| Formula | Case | Method | Remark | Result |
|---|---|---|---|---|
| amorphous Al2O3 with 7.2 OH per nm² | reaction [C6H5S]* + MoO2Cl2 → Cl* + [C6H5S]MoO2Cl at a full inhibitor layer of benzenethiol (bound by PhSH + OH* → C6H5S* + H2O; 2.7 per nm²), less one molecule per cell,, 1.11 nm² cell, gas at 10 Pa | transition-state theory on HSE06-D3(BJ)//r2SCAN+rVV10 | not checked against measurements; one patch of a glass that a learned potential made; the slab has a lower form; with estimated vibrations | −kB d ln k_des/d(1/T) of the gaseous product at 400 °C 0.88 eV; log10 k_des (k_des in s⁻¹) for the gaseous product at 400 °C 11.7 |
| β-Si3N4(0001) with surface group densities of 6.0 nm⁻² (OH) and 6.0 nm⁻² (NH) | reaction O-H* + Ru(EtCp)(dmpd) → O-Ru(EtCp)* + Hdmpd (Ru(EtCp)(dmpd) = (2,4-dimethylpentadienyl)(ethylcyclopentadienyl)ruthenium), 1.50 nm² supercell, gas pressure 10 Pa | transition-state theory on HSE06-D3(BJ)//r2SCAN+rVV10 | not checked against measurements; the slab has a lower form | −kB d ln k_des/d(1/T) of the gaseous product at 250 °C 1.35 eV; log10 k_des (k_des in s⁻¹) for the gaseous product at 250 °C 7.9 |